DFT results

Al₂As₅Ga₆P₃ in Pm, neutral point defect P_As (site 2 of 5), 32-atom cell, from the pure elements / rSCAN (remark: doubtful: it includes the strain energy of another functional's geometry) / E_f: -0.2 eV
Ba₂GaMg₄Sn₃ in P4̄m2 / DFT-r2SCAN / lattice parameter along the a axis: 4.830 Å / cell parameter along the c axis: 12.21 Å
CdIn₄MgO₈ in R3m, neutral point defect V_O (next to 3 In and 1 Mg), 28-atom cell / r²SCANh / calculated largest energy gap near the Fermi level: 0.863 eV / calculated energy separation between the highest filled and lowest empty states: 0.863 eV
AgCu2Al4 in R-3m, (0001) surface, 15.3 Å film / DFT-r2SCAN / work function: 4.0 eV
F₆MnNi in R3̄ / DFT-HSE06 / calculated bandgap: 3.5 eV
As₂Ni₄Y in P4₂/mnm, neutral point defect V_Y, 28-atom cell / DFT-r2SCAN / mean outward displacement of first-shell atoms from the defect site: -0.034 Å / largest displacement of a host atom: 0.193 Å
Cs2Bi2O5 in P1, N substituting for O (site 5 of 5), 10% N / DFT-HSE06 (remark: doubtful: the result may have an error that comes from the set-up or the analysis) / calculated largest energy gap near the Fermi level: 1.225 eV
Ca2Ga2O5 in Ima2, Zn substituting for Ga (6-fold site), 1 in 8 / RS-DDH / calculated largest energy gap near the Fermi level: 3.118 eV / calculated energy separation between the highest filled and lowest empty states: 1.227 eV / total magnetization of the cell: 1 μB / largest atomic spin magnetic moment: 0.194 μB
Ti5CrN6 in C2/m / PBEsol+DMFT (remark: not the ground state) / largest screened d-shell local moment in the paramagnetic phase: 1.107 μB / max. d-shell μ_inst: 2.033 μB
GePdTi in P6̄2m / DFT-PBEsol / average DOS within approximately ±0.4 eV of the Fermi level: 0.639 states/eV per atom
paraguanajuatite (Bi₂Se₃), point defect Pt_Bi, 1 in 14 / DFT-r2SCAN (remark: doubtful: it includes the strain energy of another functional's geometry) / substitution energy E_sub: 1.5 eV
Ag₂Cl₆Hf, point defect Zn_Ag in a sheet, 1 in 8 / DFT-r2SCAN / total magnetization of the cell: 1 μB / largest atomic spin magnetic moment: 0.154 μB
ScFe2GeC in Cmcm / DFT-PBEsol (remark: doubtful: it relaxed to a cell whose proportions differ from the given one's by over 8%) / total magnetic moment per atom: 0.1 μB per atom
(110)-oriented AsAuSr surface in I4₁md, 4.6 Å film / DFT-PBEsol / electron affinity (EA): 3.5 eV
Cu2ZnSnS4 in I-42m, W substituting for Sn, 1 in 5 / DFT-r2SCAN / substitution energy E_sub: 1.0 eV
(001)-oriented MnSc₂Si₂Ti surface in P4̄m2, 14.1 Å film / MS0 (remark: doubtful: it includes the strain energy of another functional's geometry) / surface formation energy: 1.1 J m-2